Calculated properties

Q: What does ωB97X-D3(BJ) give for the reactant-side complex (gas-phase oxidative addition, Ru(CH$_2$CHCHCH$_2$)(CO)$_2$ + HCl → RuH(CH$_2$CHCHCH$_2$)Cl(CO)$_2$) (spin-zero state)?
A: The Cl-H internuclear distance for the bond broken in going from reactants to products is 1.28 Å, the Cl-H Mayer bond order (bond broken by the reaction) is 0.95, the Ru–Cl separation for the bond created by the reaction is 2.56 Å, the MBO(Ru–Cl) for the bond formed during the reaction is 0.34, the Ru–H separation for the bond created by the reaction is 3.09 Å and the MBO(Ru–H) for the bond formed during the reaction is 0.00.

Q: What does ωB97X-D3(BJ) give for the transition state of the gas-phase oxidative addition Ru(dmbd)(CO)2 + HCl → RuH(dmbd)Cl(CO)2 (singlet path, step 2 of 2; dmbd: 2,3-dimethylbutadiene)?
A: The Cl-H internuclear distance for the bond broken in going from reactants to products is 1.62 Å, the Cl-H Mayer bond order (bond broken by the reaction) is 0.39, the Ru–Cl separation for the bond created by the reaction is 2.50 Å, the MBO(Ru–Cl) for the bond formed during the reaction is 0.59, the Ru–H separation for the bond created by the reaction is 1.66 Å and the MBO(Ru–H) for the bond formed during the reaction is 0.49.

Task: estimate the ωB97X-D3(BJ) result for the reactant complex of the gas-phase oxidative addition Rh(EtCp) + HCl → RhH(EtCp)Cl (triplet).
Answer: Cl-H internuclear distance for the bond broken in going from reactants to products 1.29 Å, Cl-H Mayer bond order (bond broken by the reaction) 0.94, Rh–Cl separation for the bond created by the reaction 2.44 Å, MBO(Rh–Cl) for the bond formed during the reaction 0.37, Rh–H separation for the bond created by the reaction 3.09 Å and MBO(Rh–H) for the bond formed during the reaction 0.00

Task: estimate the ωB97X-D3(BJ) result for the transition state of the gas-phase oxidative addition Rh(acac) + HCl → RhH(acac)Cl (triplet path; acac: acetylacetonate).
Answer: r(Cl–H) for the bond being broken 1.57 Å, Mayer bond order for the Cl-H bond being cleaved 0.47, forming Rh–Cl bond length 2.35 Å, MBO(Rh···Cl) for the bond being formed 0.67, forming Rh–H bond length 1.63 Å and MBO(Rh···H) for the bond being formed 0.54